First-principles data

PBE+D3(BJ) gives CuAlNCl (R3m) a DOS within ~0.2 eV of E$_{F}$ of 0.470 states/eV per atom. PBE+D3(BJ) predicts that Ag2GaAlO4 (C2/m) (at 10 GPa) has a hole conductivity effective mass (directional harmonic mean) of 1.107 m0.